| Formula | Space group | System | Functional | Remark | Result | measured |
|---|---|---|---|---|---|---|
| Fm-3m Ir(100) on Fd-3m ZnGa2O4(100) | - | - | r2SCAN+rVV10 with HSE06 band edges | this method failed a lab check: a barrier's change between two metals on one substrate | barrier height ΦBn 0.799 eV; barrier height ΦBp 3.62 eV | - |
| Cm InGa3N4(010) [wurtzite (11-20)] on Fd-3m Si(100) | - | - | r2SCAN+rVV10 | - | ideal work of separation (W_sep) 2.42 J/m^2; minimum distance across the interface d_min 1.77 Å; interface dipole potential step ΔV -0.868 eV | - |
| MgPdF6(0001) covered by BeO(11-20) | - | - | r2SCAN+rVV10 | - | ideal work of separation (W_sep) 0.492 J/m^2; minimum distance across the interface d_min 1.72 Å; interface dipole potential step ΔV -2.08 eV | - |
| TlInSe2(100) covered by Pd(100) | - | - | r2SCAN+rVV10 | this method failed a lab check: work of separation | ideal work of separation (W_sep) 1.92 J/m^2 | - |
| CaO(100) with a Zr5Te4(110) overlayer | - | - | r2SCAN+rVV10 with HSE06 band edges | this method failed a lab check: a barrier's change between two metals on one substrate | barrier height ΦBn 1.64 eV; barrier height ΦBp 3.67 eV | - |
| ScB2(10-11) covered by Sn(100) | - | - | r2SCAN+rVV10 | - | ideal work of separation (W_sep) 1.78 J/m^2; minimum distance across the interface d_min 2.34 Å; contact potential Vc 0.263 eV | - |
| Mo(110) covered by NbSe2(0001) | - | - | r2SCAN+rVV10 | - | ideal work of separation (W_sep) 2.23 J/m^2; minimum distance across the interface d_min 2.54 Å; contact potential Vc 1.06 eV | - |
| KZnF3(110)/SnO2(110), coincidence cell 2 | - | - | r2SCAN+rVV10 with HSE06 band edges | - | hole barrier from the film into the substrate -1.20 eV; electron barrier from the substrate into the film 2.32 eV | - |
| Si(110)/La2Si2O7(011) | - | - | r2SCAN+rVV10 with HSE06 band edges | - | hole barrier from the film into the substrate 2.52 eV; electron barrier from the substrate into the film -3.31 eV | - |
| GeI2/MoSi2N4 van der Waals heterostructure | - | - | r2SCAN+rVV10 with HSE06 band edges | - | electron barrier from the bottom layer into the top layer 0.0101 eV | - |
| BiClTe/Bi2Te3 van der Waals heterostructure | - | - | r2SCAN+rVV10 with HSE06 band edges | - | electron barrier from the bottom layer into the top layer 0.573 eV | - |
| Ge(100) covered by LiF(100) | - | - | r2SCAN+rVV10 | - | ideal work of separation (W_sep) 0.329 J/m^2; minimum distance across the interface d_min 2.67 Å; interface dipole potential step ΔV -1.17 eV | - |
| InGaSb2(100) [zincblende (110)] covered by hexagonal La(0001) | - | - | r2SCAN+rVV10 | - | minimum distance across the interface d_min 2.91 Å; interface dipole potential step ΔV -0.904 eV | - |
| SrZn2As2(10-11) covered by TiSi2(001) [Cmcm] | - | - | r2SCAN+rVV10 | - | minimum distance across the interface d_min 2.43 Å; interface dipole potential step ΔV 0.798 eV | - |
| Bi2Se3O10(100)/Bi2Se3(0001) | - | - | r2SCAN+rVV10 with HSE06 band edges | - | hole barrier from the film into the substrate -3.21 eV; electron barrier from the substrate into the film 1.26 eV | - |
| CoSi2(111)/TiS3 monolayer contact | - | - | r2SCAN+rVV10 with HSE06 band edges | this method failed a lab check: a barrier's change between two contacts, against spectra | barrier height ΦBn 0.281 eV; barrier height ΦBp 0.835 eV | - |
| Tc(0001) covered by Cu(111) | - | - | r2SCAN+rVV10 | - | ideal work of separation (W_sep) 3.80 J/m^2; minimum distance across the interface d_min 2.51 Å; contact potential Vc 0.346 eV | - |
| Mo3Re on top of a-HfSiO4 | - | - | r²SCAN | a learned potential made the glass; this method failed a lab check: effective work function on HfO₂ | effective work function 4.10 eV | - |
| BaCu2Ge | Pmmn | (101) surface | r²SCAN | - | IP 3.18 eV | - |
| AgAlTe2 | I-42d | - | HSEsol | - | calculated Eg^dir 2.09 eV; mass per unit volume 5.43 g/cm3; signed distance to the hull of all other phases (positive above) -61 meV/atom | band gap = 2.35 eV (chalcopyrite) |
| SrSnO3–BiGaO3 heterointerface, pseudomorphic on KSbO3(001) | - | - | a dielectric-dependent hybrid with spin–orbit coupling | - | hole barrier from the first layer into the second layer -1.68 eV; calculated band gap Eg of the first layer 4.49 eV; calculated band gap Eg of the second layer 3.01 eV | - |
| P6/mmm YSi2(10-10) on R32 Ni3S2(10-11) | - | - | r2SCAN+rVV10 | - | ideal work of separation (W_sep) 2.12 J/m^2; minimum distance across the interface d_min 2.28 Å; contact potential Vc -0.155 eV | - |
| Ba3TiS5(001) covered by Ni3P(100) | - | - | r2SCAN+rVV10 | - | minimum distance across the interface d_min 2.18 Å; interface dipole potential step ΔV 0.717 eV | - |
| P42/mnm MgF2(100) on P21/c La2SiO5(010) | - | - | r2SCAN+rVV10 with HSE06 band edges | - | hole barrier from the film into the substrate -4.07 eV; electron barrier from the substrate into the film -0.679 eV | - |